* Si vacancy near the interface of nitrided SiO2 on Si0.75Ge0.25(110) strained to Si, distance into Si0.75Ge0.25 from interface 1: 8.5 Å, first coordination shell of 3 Ge and 1 Si: TASK (remark: one site in one model; the same calculation in HSE06 missed its lab check) transition level above valence band of Si0.75Ge0.25 (0/-1) 0.35 eV, transition level above valence band of Si0.75Ge0.25 (-1/-2) 0.71 eV
* Zn on Si's site near the interface of pseudomorphic Si0.75Ge0.25 on Si(001), 2.0 Å into the Si from interface 1, at a site bonded to 4 Si: DFT-HSE06 (remark: one site in one model; one charge is only metastable; a charge may be bound only by the small cell; this method missed its lab check) transition level above valence band of Si0.75Ge0.25 (+1/0) -0.20 eV, transition level below conduction band of Si0.75Ge0.25 (+1/0) 1.12 eV, transition level above valence band of Si (+1/0) 0.06 eV, transition level below conduction band of Si (+1/0) 1.07 eV
* Ge interstitial near the interface between HfO2/SiO2 and Si0.75Ge0.25(001) strained to Si, 7.0 Å into the Si0.75Ge0.25 from interface 4, the lower (001) face of Si0.75Ge0.25 against SiO2, bonded to 2 Ge + 4 Si at charge +2, bonded to 3 Si at charge -2: DFT-HSE06 (remark: one site in one model; a metastable level; this method missed its lab check) transition level above valence band of Si0.75Ge0.25 (+1/0) 0.08 eV, transition level below conduction band of Si0.75Ge0.25 (+1/0) 0.84 eV, transition level above valence band of amorphous HfO2 (+1/0) 3.55 eV, transition level below conduction band of amorphous HfO2 (+1/0) 2.00 eV, transition level above valence band of amorphous SiO2 (+1/0) 4.12 eV, transition level below conduction band of amorphous SiO2 (+1/0) 3.35 eV